First-principles data

r²SCAN+rVV10 run on C5H9Cl4FeN2 (space group P21) finished: energy above the convex hull = 176 meV per atom, cohesive energy of the solid = 4.19 eV/atom, density ρ = 1.79 g/cm3